Simulation summary

rhombohedral Bi2Te3, Ru-on-Bi substitution; DD-RSH-CAM (remark: this method missed its lab check); most positive stable charge state: 0.00 e; lowest stable net charge: -1 e